At the DD-PBE0 on HSE06 geometries level, W on the Hf site in m-hafnium dioxide (net charge -2, spin quantum number 1, approx. C1 local symmetry) (remark: this charge is never the stable one) shows a total hafnium spin population of 0.03 electrons, a total oxygen spin population of 0.42 electrons and a total tungsten spin population of 1.54 electrons.